DFT results

When a free-standing 2D crystal of Mo3Se2S4 (P1) (number of layers: 1) is calculated with PBE+D3(BJ), the electron affinity is 3.93 eV.

When FeLiN (P6_3mc) is calculated with PET-OMat-S (machine-learned potential), the bulk modulus is 75 GPa.

We ran HSE06@PBE on HfO2 (P42/nmc) (under +1% of biaxial strain in the (001) plane) and found that its calculated widest gap near the Fermi level is 6.317 eV and its calculated gap between filled and empty levels is 6.317 eV. Measurements on unstrained HfO2 (phase not stated) find a band gap of 5.8 eV (approximate).

We ran DFT (LDA) on a (110)-oriented ZB InAs surface (6.6 Å slab) (remark: doubtful: it includes the strain energy of another functional's geometry) and found that its surface energy is 0.67 J/m². Experimentally, it has a surface energy of 0.43 J/m² (single crystal, (110) face, indentation).